Computed values

Li4Mn3Fe(BO3)4 (P1) | r2SCAN+U | nearest neighbours (B–O): 1.37 Å | nearest neighbours (Li–O): 1.87 Å | nearest neighbours (Fe–O): 1.98 Å | nearest neighbours (Mn–O): 2.06 Å
CsAuSb2 (C2/m) | r2SCAN+rVV10 | nearest neighbours (Au–Sb): 2.65 Å | nearest neighbours (Cs–Au): 3.58 Å
Cs3NdCl6 (Pbcm) | r2SCAN+rVV10 | nearest neighbours (Nd–Cl): 2.71 Å | nearest neighbours (Cs–Cl): 3.35 Å
Na2Pb3Te4 (C2/m) | r2SCAN+rVV10 | nearest neighbours (Pb–Te): 3.00 Å | nearest neighbours (Na–Te): 3.03 Å
LaSc(AsO4)2 (P-3m1) | r2SCAN | nearest neighbours (As–O): 1.67 Å | nearest neighbours (Sc–O): 2.07 Å | nearest neighbours (La–O): 2.57 Å
HfZrPd2Ag2In2 (P-4m2) | r2SCAN | nearest neighbours (Hf–Pd): 2.85 Å | nearest neighbours (Pd–In): 2.85 Å | nearest neighbours (Ag–In): 2.86 Å | nearest neighbours (Hf–Ag): 2.86 Å | nearest neighbours (Zr–Ag): 2.89 Å
Ba8Pd5Pt (I-4) | r2SCAN | nearest neighbours (Ba–Pt): 3.15 Å | nearest neighbours (Ba–Pd): 3.17 Å
Ca2HfS4 (Pbam) | r2SCAN | nearest neighbours (Hf–S): 2.52 Å | nearest neighbours (Ca–S): 2.79 Å
MoCr2 (Cmcm) | r2SCAN | nearest neighbours (Mo–Cr): 2.57 Å
Cs2CaPuI6 (Fm-3m) | r2SCAN+rVV10 | nearest neighbours (Ca–I): 3.05 Å | nearest neighbours (Pu–I): 3.14 Å | nearest neighbours (Cs–I): 4.38 Å
HfFe6Ge6 (P6/mmm) | r2SCAN | nearest neighbours (Fe–Ge): 2.50 Å | nearest neighbours (Hf–Ge): 2.74 Å
KAuIn3 (I4mm) | r2SCAN | nearest neighbours (Au–In): 2.72 Å | nearest neighbours (K–In): 3.63 Å